Compound & Case & Method & Remark & Result \\
\hline
Ru(0001)-(2×2) with 0.25 ML of O in hcp sites & surface Ru atom (bonded to O and 9 Ru, and to Hf of the adsorbate; 1.2 Å below the adsorbate-free surface's top heavy atom; one of 2 alike) beside the adsorbed product of the step Hf(NMe2)4 → Hf(NMe2)3* + NMe2*, θ = 0.99 nm⁻² & PBEsol ΔSCF on r2SCAN+rVV10 geometries & its lab check passed, but had no case like this; the product may have lower forms & binding energy of the Ru 3d5/2 photoemission line (zero at the Fermi level, calibrated using one measured line) 279.90 eV; E$_{B}$(Ru 3d5/2) − E$_{B}$(substrate Ru 3d5/2) -0.09 eV \\
bare RuAl (110) substrate & surface Ru atom (bonded to 6 Al and 4 Ru, and to Cl and Mo of the adsorbate; 0.2 Å above the adsorbate-free surface's top heavy atom) beside reacted MoOCl4 (split into Cl3MoO (on Al and Ru) and Cl (on Al and Ru)), θ = 1.00 nm⁻² & RPBE ΔSCF on r2SCAN+rVV10 geometries & its lab check passed, but had no case like this; its calibration, in a metal, may not carry over; other products may be lower & binding energy of the Ru 3d5/2 photoemission line (zero at the Fermi level, calibrated using one measured line) 278.93 eV \\